Computed values

crystal & space group & functional & remark & top zone-centre optical mode [cm⁻¹] \\
\hline
triclinic AgInSnTe$_3$Se & P1, no. 1 & HSE06 & without LO-TO splitting & 217 \\
hexagonal Sc$_2$GeTe & P6$_3$/mmc, no. 194 & r2SCAN & without LO-TO splitting & 269 \\